Computed values

α-cristobalite SiO2(101) with 4.9 single silanols per nm², band of the O-H stretch of OH bonded to Hf and Si (one mode per cell) at the reacting site after the step O-H* + HfCp(NMe2)3 → O-Hf(NMe2)3* + CpH, 1.6 nm² cell | PBEsol (remark: not checked against measurements; the product may have lower forms) | IR intensity per cell from the dynamic dipole normal to the surface 12 km/mol